First-principles data

We ran HSE06 on the silicon-silver pair (Si_Zn–Ag_Zn) in wurtzite zinc oxide (space group P63mc) (charge +2, spin 1/2, about C1 symmetry, nucleus: Zn with 4 O at 1.96 to 1.98 Å, 3.1 Å from the atom with the most spin) (remark: the sign means little, as η is near 1) and found that its quadrupole coupling eQVzz/h of ⁶⁷Zn is -5.48 MHz and its field-gradient asymmetry η is 0.99.